Computed values

PBE run on Cd5SeTe4 (C2/m) finished: mass per unit volume = 6.926 g/cm3, average nearest-neighbor distance = 2.937 Å, unit-cell edge length a = 14.27 Å, unit cell dimension b = 4.231 Å, cell parameter along the c axis = 10.53 Å, conventional unit-cell parameter β = 119.7 deg
PBEsol run on CoNiGeSi (No. 11) finished: DOS near EF (about ±0.2 eV) = 0.367 states/eV per atom